DFT results

| crystal | symmetry | method | remark | energy relative to the composition-weighted average of GeBiSbTe4 and SnBiSbTe4 in their P2 forms [meV/atom] |
|---|---|---|---|---|
| SnGeBi2Sb2Te8 | P2 | r2SCAN | doubtful: the cell and its end members may not have kept one structure | 3.474 |